DFT results

formula & space group & system & functional & net magnetic moment [μB/atom] \\
\hline
Ir₃Co & Cmmm, orthorhombic & under biaxial strain of +0.75% in the (001) plane & PBEsol & 0.00 \\